Calculated properties

Formula & Symmetry & Theory & Result \\
\hline
Ca$_{2}$GaVO$_{6}$ & #14 & r2SCAN & m$_{e}$* (DOS) 4.4 m_0; effective conduction band density of states (300 K) 2.3e+20 per cm³; spacing of the two lowest CBs 0.00 eV; hole eff. mass 3.5 m_0; density-of-states mass m$_{d}$* for holes 8.0 m_0; effective valence band density of states (300 K) 5.7e+20 per cm³ \\
MnV$_{2}$SbO$_{8}$ & #65 & r²SCAN+U & m$_{e}$* (DOS) 0.80 m_0; effective conduction band density of states (300 K) 1.8e+19 per cm³; energy distance to the next-lowest conduction band with the same spin orientation 0.72 eV; energy separation to the opposite-spin conduction band minimum 1.31 eV; hole eff. mass 0.59 m_0; density-of-states mass m$_{d}$* for holes 1.8 m_0 \\
SrInAsO & P63mc & r2SCAN & m$_{e}$* (DOS) 0.16 m_0; effective conduction band density of states (300 K) 1.5e+18 per cm³; spacing of the two lowest CBs 0.41 eV; hole eff. mass 0.56 m_0; density-of-states mass m$_{d}$* for holes 1.3 m_0; effective valence band density of states (300 K) 3.6e+19 per cm³ \\
Cs$_{2}$IrF$_{6}$ & #164 & r2SCAN & m$_{e}$* (DOS) 21 m_0; effective conduction band density of states (300 K) 2.4e+21 per cm³; energy distance to the next-lowest conduction band with the same spin orientation 2.63 eV; hole eff. mass 48 m_0; density-of-states mass m$_{d}$* for holes 25 m_0; effective valence band density of states (300 K) 3.1e+21 per cm³ \\
CaInBr$_{3}$ & #63 & r²SCAN+rVV10 & m$_{e}$* (DOS) 0.50 m_0; effective conduction band density of states (300 K) 9e+18 per cm³; spacing of the two lowest CBs 0.74 eV; hole eff. mass 1.6 m_0; density-of-states mass m$_{d}$* for holes 1.6 m_0; effective valence band density of states (300 K) 5e+19 per cm³ \\
Cs6H5I & C2/m & r²SCAN+rVV10 & m$_{e}$* (DOS) 2.2 m_0; effective conduction band density of states (300 K) 8.1e+19 per cm³; spacing of the two lowest CBs 0.12 eV; hole eff. mass 2.5 m_0; density-of-states mass m$_{d}$* for holes 4.0 m_0; effective valence band density of states (300 K) 2e+20 per cm³ \\
Eu$_{3}$RuO$_{7}$ & #63 & r2SCAN & m$_{e}$* (DOS) 22 m_0; effective conduction band density of states (300 K) 2.6e+21 per cm³; energy distance to the next-lowest conduction band with the same spin orientation 0.00 eV; hole eff. mass 6.1 m_0; density-of-states mass m$_{d}$* for holes 13 m_0; effective valence band density of states (300 K) 1.2e+21 per cm³ \\
Pmnb Li$_{2}$MnSiO$_{4}$ & - & r²SCAN+U & m$_{e}$* (DOS) 0.51 m_0; effective conduction band density of states (300 K) 9e+18 per cm³; energy distance to the next-lowest conduction band with the same spin orientation 1.00 eV; hole eff. mass 22 m_0; density-of-states mass m$_{d}$* for holes 14 m_0; effective valence band density of states (300 K) 1.3e+21 per cm³ \\
AgVF6 & C2/m & r2SCAN & m$_{e}$* (DOS) 9.0 m_0; effective conduction band density of states (300 K) 6.8e+20 per cm³; spacing of the two lowest CBs 0.00 eV; hole eff. mass 2.2 m_0; density-of-states mass m$_{d}$* for holes 4.4 m_0; effective valence band density of states (300 K) 2.3e+20 per cm³ \\
PtAuCl$_{4}$ & #2 & r²SCAN+rVV10 & m$_{e}$* (DOS) 6.8 m_0; effective conduction band density of states (300 K) 4.4e+20 per cm³; energy distance to the next-lowest conduction band with the same spin orientation 0.97 eV; hole eff. mass 1.3 m_0; density-of-states mass m$_{d}$* for holes 3.8 m_0; effective valence band density of states (300 K) 1.8e+20 per cm³ \\
KAuS & Cmcm & r²SCAN+rVV10 & m$_{e}$* (DOS) 0.77 m_0; effective conduction band density of states (300 K) 1.7e+19 per cm³; spacing of the two lowest CBs 0.11 eV; hole eff. mass 1.1 m_0; density-of-states mass m$_{d}$* for holes 1.2 m_0; effective valence band density of states (300 K) 3.4e+19 per cm³ \\
Cs2Cr2UO9(NO3)2 & P-1 & r2SCAN & m$_{e}$* (DOS) 18 m_0; effective conduction band density of states (300 K) 1.9e+21 per cm³; spacing of the two lowest CBs 0.13 eV; density-of-states mass m$_{d}$* for holes 19 m_0; effective valence band density of states (300 K) 2.2e+21 per cm³; ΔE(VB1–VB2) 0.00 eV \\
Ba$_{2}$NpO$_{4}$ & #139 & r2SCAN & m$_{e}$* (DOS) 1.2 m_0; effective conduction band density of states (300 K) 3.2e+19 per cm³; energy distance to the next-lowest conduction band with the same spin orientation 0.13 eV; energy separation to the opposite-spin conduction band minimum 0.20 eV; hole eff. mass 2.8 m_0; density-of-states mass m$_{d}$* for holes 2.7 m_0 \\
MnS3O9 & Cc & r²SCAN+U & m$_{e}$* (DOS) 12 m_0; effective conduction band density of states (300 K) 1e+21 per cm³; energy distance to the next-lowest conduction band with the same spin orientation 0.03 eV; hole eff. mass 42 m_0; density-of-states mass m$_{d}$* for holes 16 m_0; effective valence band density of states (300 K) 1.6e+21 per cm³ \\
C$_{9}$H$_{6}$BrNO & #14 & r²SCAN+rVV10 & m$_{e}$* (DOS) 11 m_0; effective conduction band density of states (300 K) 9.2e+20 per cm³; spacing of the two lowest CBs 0.00 eV; hole eff. mass 13 m_0; density-of-states mass m$_{d}$* for holes 17 m_0; effective valence band density of states (300 K) 1.7e+21 per cm³ \\
double perovskite Ba$_{2}$EuSbO$_{6}$ & - & r2SCAN & m$_{e}$* (DOS) 3.2 m_0; effective conduction band density of states (300 K) 1.4e+20 per cm³; energy distance to the next-lowest conduction band with the same spin orientation 4.22 eV; energy separation to the opposite-spin conduction band minimum 3.70 eV; hole eff. mass 2.3 m_0; density-of-states mass m$_{d}$* for holes 3.5 m_0 \\
Tb(SO4)(OH) & P21/c & r2SCAN & m$_{e}$* (DOS) 2.6 m_0; effective conduction band density of states (300 K) 1e+20 per cm³; spacing of the two lowest CBs 0.00 eV; hole eff. mass 8.3 m_0; density-of-states mass m$_{d}$* for holes 6.3 m_0; effective valence band density of states (300 K) 3.9e+20 per cm³ \\
Gd$_{2}$Te$_{4}$O$_{11}$ & #15 & r2SCAN & m$_{e}$* (DOS) 4.0 m_0; effective conduction band density of states (300 K) 2e+20 per cm³; energy distance to the next-lowest conduction band with the same spin orientation 0.00 eV; hole eff. mass 2.3 m_0; density-of-states mass m$_{d}$* for holes 2.5 m_0; effective valence band density of states (300 K) 1e+20 per cm³ \\
C6H8Br2O2S & P-1 & r²SCAN+rVV10 & m$_{e}$* (DOS) 3.9 m_0; effective conduction band density of states (300 K) 1.9e+20 per cm³; spacing of the two lowest CBs 0.00 eV; hole eff. mass 1.9 m_0; density-of-states mass m$_{d}$* for holes 4.2 m_0; effective valence band density of states (300 K) 2.2e+20 per cm³ \\
Na$_{3}$NdEr$_{2}$Te$_{6}$ & #12 & r²SCAN+rVV10 & m$_{e}$* (DOS) 1.3 m_0; effective conduction band density of states (300 K) 3.5e+19 per cm³; spacing of the two lowest CBs 0.29 eV; hole eff. mass 0.53 m_0; density-of-states mass m$_{d}$* for holes 1.0 m_0; effective valence band density of states (300 K) 2.6e+19 per cm³ \\
Sr2MnAlS5 (strontium manganese aluminum sulfide) & P1, no. 1 & r2SCAN & m$_{e}$* (DOS) 3.2 m_0; effective conduction band density of states (300 K) 1.4e+20 per cm³; energy distance to the next-lowest conduction band with the same spin orientation 0.00 eV; hole eff. mass 17 m_0; density-of-states mass m$_{d}$* for holes 8.5 m_0; effective valence band density of states (300 K) 6.2e+20 per cm³ \\
K$_{2}$CdZnF$_{6}$ & #225 & r2SCAN & m$_{e}$* (DOS) 0.47 m_0; effective conduction band density of states (300 K) 8.2e+18 per cm³; spacing of the two lowest CBs 4.48 eV; hole eff. mass 1.2 m_0; density-of-states mass m$_{d}$* for holes 7.8 m_0; effective valence band density of states (300 K) 5.4e+20 per cm³ \\
Cs2SnGeBr6 & Fm-3m & r²SCAN+rVV10 & m$_{e}$* (DOS) 0.76 m_0; effective conduction band density of states (300 K) 1.7e+19 per cm³; spacing of the two lowest CBs 0.00 eV; hole eff. mass 0.056 m_0; density-of-states mass m$_{d}$* for holes 0.050 m_0; effective valence band density of states (300 K) 2.8e+17 per cm³ \\
Nb$_{2}$Pd$_{3}$Se$_{8}$ & #55 & r2SCAN & m$_{e}$* (DOS) 1.2 m_0; effective conduction band density of states (300 K) 3.2e+19 per cm³; spacing of the two lowest CBs 0.02 eV; hole eff. mass 1.6 m_0; density-of-states mass m$_{d}$* for holes 2.4 m_0; effective valence band density of states (300 K) 9.3e+19 per cm³ \\
CuAuIn$_{2}$S$_{4}$ & #42 & r2SCAN & m$_{e}$* (DOS) 0.24 m_0; effective conduction band density of states (300 K) 2.9e+18 per cm³; spacing of the two lowest CBs 1.57 eV; hole eff. mass 1.9 m_0; density-of-states mass m$_{d}$* for holes 2.5 m_0; effective valence band density of states (300 K) 9.9e+19 per cm³ \\
Na$_{2}$Ge$_{3}$P$_{3}$ & #12 & r2SCAN & m$_{e}$* (DOS) 1.2 m_0; effective conduction band density of states (300 K) 3.5e+19 per cm³; spacing of the two lowest CBs 0.22 eV; hole eff. mass 0.65 m_0; density-of-states mass m$_{d}$* for holes 2.0 m_0; effective valence band density of states (300 K) 6.9e+19 per cm³ \\
MgPtSc$_{2}$O$_{6}$ & #148 & r2SCAN & m$_{e}$* (DOS) 15 m_0; effective conduction band density of states (300 K) 1.5e+21 per cm³; spacing of the two lowest CBs 0.00 eV; hole eff. mass 2.0 m_0; density-of-states mass m$_{d}$* for holes 4.3 m_0; effective valence band density of states (300 K) 2.2e+20 per cm³ \\
cubic perovskite SrHfO$_{3}$ & - & r2SCAN & m$_{e}$* (DOS) 1.3 m_0; effective conduction band density of states (300 K) 3.9e+19 per cm³; spacing of the two lowest CBs 0.00 eV; hole eff. mass 2.0 m_0; density-of-states mass m$_{d}$* for holes 5.9 m_0; effective valence band density of states (300 K) 3.6e+20 per cm³ \\
GdDyH2Br4 & P-6m2 & r²SCAN+rVV10 & m$_{e}$* (DOS) 26 m_0; effective conduction band density of states (300 K) 3.4e+21 per cm³; energy distance to the next-lowest conduction band with the same spin orientation 0.00 eV; hole eff. mass 1.4 m_0; density-of-states mass m$_{d}$* for holes 1.7 m_0; effective valence band density of states (300 K) 5.8e+19 per cm³ \\
Tl$_{2}$NpF$_{6}$ & #63 & r2SCAN & m$_{e}$* (DOS) 30 m_0; effective conduction band density of states (300 K) 4.2e+21 per cm³; energy distance to the next-lowest conduction band with the same spin orientation 0.07 eV; hole eff. mass 28 m_0; density-of-states mass m$_{d}$* for holes 12 m_0; effective valence band density of states (300 K) 1e+21 per cm³ \\
BaPdTe & #194 & r²SCAN+rVV10 & m$_{e}$* (DOS) 1.4 m_0; effective conduction band density of states (300 K) 4.1e+19 per cm³; spacing of the two lowest CBs 0.13 eV; hole eff. mass 0.20 m_0; density-of-states mass m$_{d}$* for holes 0.40 m_0; effective valence band density of states (300 K) 6.4e+18 per cm³ \\
CsRb2LiBr4 & Cmcm & r²SCAN+rVV10 & m$_{e}$* (DOS) 0.39 m_0; effective conduction band density of states (300 K) 6.2e+18 per cm³; spacing of the two lowest CBs 0.59 eV; hole eff. mass 6.0 m_0; density-of-states mass m$_{d}$* for holes 8.2 m_0; effective valence band density of states (300 K) 5.9e+20 per cm³ \\